| compound | symmetry | theory | hole mass (harmonic mean over directions) [m_e] |
|---|---|---|---|
| TaNbSb2O10 | Pm | DFT-PBEsol | 1.907 |